When Pd₈Nb₂Ti [C2/m] is calculated with r2SCAN meta-GGA, the CIELAB lightness L* is 80, the colour parameter a* is 1, the b* is 0.00 and the CIELAB chroma C* is 1.
When LuBe13 [Fm-3c] is calculated with r2SCAN meta-GGA, the CIELAB lightness L* is 75, the colour parameter a* is -1, the b* is 4 and the CIELAB chroma C* is 4.
When LaTaN2 [Pnma] is calculated with r2SCAN meta-GGA, the CIELAB lightness L* is 70, the colour parameter a* is 0.00, the b* is 7 and the CIELAB chroma C* is 7.
When InIr₂Mg₄Ge [P6̄m2] is calculated with r2SCAN meta-GGA, the CIELAB lightness L* is 76, the colour parameter a* is 5, the b* is 9 and the CIELAB chroma C* is 10.